Calculated properties

1. Si(100)-(2×1), with one Cl on each dimer atom, one impact of a neutral 50 eV Kr atom, incident along the normal, on a line that passes 1.91 Å from Si 1.2 Å below the top and 0.14 Å from Si 2.5 Å below the top, slab at 0 K, depths below the host's highest atom, negative above it: r²SCAN molecular dynamics (remark: one trajectory, not a mean) projectile kinetic energy E$_{k}$ at time 38 fs 47.74 eV, projectile kinetic energy E$_{k}$ at time 44.3 fs 45.47 eV, projectile kinetic energy E$_{k}$ at time 58.2 fs 23.40 eV, projectile kinetic energy E$_{k}$ at time 117 fs 5.77 eV, projectile kinetic energy E$_{k}$ at time 316.2 fs 2.80 eV, projectile kinetic energy E$_{k}$ at time 583.2 fs 1.63 eV
2. Si0.5Ge0.5(100)-(2×1), with one Cl on each dimer atom, one impact of a neutral 50 eV Ar atom, incident at 75° from the normal, on a line that passes 1.96 Å from Cl 2.0 Å above the top and 1.78 Å from Cl 1.9 Å above the top, slab at 0 K, depths below the host's highest atom, negative above it: r²SCAN molecular dynamics (remark: one trajectory, not a mean) projectile kinetic energy E$_{k}$ at time 25.9 fs 50.10 eV, projectile kinetic energy E$_{k}$ at time 30.1 fs 49.69 eV, projectile kinetic energy E$_{k}$ at time 39.4 fs 46.97 eV, projectile kinetic energy E$_{k}$ at time 51.4 fs 48.33 eV, projectile kinetic energy E$_{k}$ at time 81.6 fs 47.60 eV, projectile kinetic energy E$_{k}$ at time 112 fs 46.83 eV
3. bare (0001) surface of β-Si$_{3}$N$_{4}$ in a reconstructed form, one impact of a neutral 25 eV Ar atom, incident along the normal, aimed at a point 0.1 Å from the middle of the widest gap between the top atoms, on a line that passes 0.24 Å from N 1.7 Å below the top and 1.54 Å from Si 1.9 Å below the top, slab at 0 K, depths below the host's highest atom, negative above it: r²SCAN molecular dynamics (remark: one trajectory, not a mean) projectile kinetic energy E$_{k}$ at time 70.8 fs 0.80 eV, projectile kinetic energy E$_{k}$ at time 98.5 fs 1.32 eV, projectile kinetic energy E$_{k}$ at time 135 fs 3.22 eV, projectile kinetic energy E$_{k}$ at time 151.8 fs 3.51 eV, projectile kinetic energy E$_{k}$ at time 167.9 fs 3.61 eV, projectile kinetic energy E$_{k}$ at time 201.4 fs 3.68 eV
4. fluorinated monoclinic HfO2(-111), with 18.3 F per nm², after adding 6.1 HF per nm², one impact of a neutral 50 eV Ar atom, incident along the normal, aimed at a point 0.1 Å from the highest Hf atom, on a line that passes 1.11 Å from F 1.6 Å above the top and 1.72 Å from F 1.2 Å above the top, slab at 0 K, depths below the host's highest atom, negative above it: r²SCAN molecular dynamics (remark: the total energy wasn't well conserved; one trajectory, not a mean) projectile kinetic energy E$_{k}$ at time 27.4 fs 2.32 eV, projectile kinetic energy E$_{k}$ at time 37.3 fs 10.81 eV, projectile kinetic energy E$_{k}$ at time 46 fs 11.02 eV, projectile kinetic energy E$_{k}$ at time 54.6 fs 11.14 eV, projectile kinetic energy E$_{k}$ at time 62.9 fs 11.19 eV